Simulation summary

Ca4NiGa3 [Pmm2, No. 25]
functional: r2SCAN+rVV10
formation energy per atom: -0.4 eV/atom